Computed values

arsenic-doped InSb (F-43m) with a dopant concentration of 4.5×10²⁰ atoms/cm³ (3.12% of the antimony replaced), periodic array of neutral dopants, at the undoped r2SCAN+rVV10 lattice, no spin-orbit coupling | HSE06 on r²SCAN geometries (remark: not checked against measurements) | doped-to-undoped conduction band velocity ratio at the filling level for one electron per dopant, corrected for supercell band folding: 0.99 | unfolded conduction-band spectral weight at the Fermi level expected for one electron per dopant: 98 % | arsenic admixture in the conduction band at the level reached if each dopant gave one electron: 2.3 % | contribution of the replaced host atom to the conduction band before doping, at the Fermi level for one electron per dopant: 1.5 %
GaAs:Tl (F-43m, [Tl] = 1.4×10²¹ cm⁻³, 6.25% of the Ga sublattice), periodic array of neutral dopants, at the undoped r2SCAN lattice, no spin-orbit coupling | LAK on r²SCAN geometries (remark: not checked against measurements) | doped-to-undoped conduction band velocity ratio at the filling level for one electron per dopant, corrected for supercell band folding: 1 | unfolded conduction-band spectral weight at the Fermi level expected for one electron per dopant: 93 % | thallium admixture in the conduction band at the level reached if each dopant gave one electron: 9.1 % | contribution of the replaced host atom to the conduction band before doping, at the Fermi level for one electron per dopant: 3.9 %
beryllium-doped BAs (F-43m) with a dopant concentration of 5.7×10²⁰ atoms/cm³ (1.56% of the boron replaced), periodic array of neutral dopants, at the undoped r2SCAN lattice, no spin-orbit coupling | HSE06 on r²SCAN geometries (remark: not checked against measurements) | ratio of doped to pristine band group velocity at the Fermi level, with supercell folding corrected for: 0.99 | Fermi-surface spectral weight of the unfolded band: 94 % | proportion of the band's wavefunction weight on Be sites at E = EF: 1.9 % | site-projected band weight at the Fermi surface (replaced atom, before doping): 0.7 %
beryllium-doped InSb (F-43m) with a dopant concentration of 9.0×10²⁰ atoms/cm³ (6.25% of the indium replaced), periodic array of neutral dopants, at the undoped r2SCAN+rVV10 lattice, no spin-orbit coupling | LAK on r²SCAN geometries (remark: not checked against measurements) | ratio of doped to pristine band group velocity at the Fermi level, with supercell folding corrected for: 0.97 | Fermi-surface spectral weight of the unfolded band: 97 % | proportion of the band's wavefunction weight on Be sites at E = EF: 0.9 % | site-projected band weight at the Fermi surface (replaced atom, before doping): 1.4 %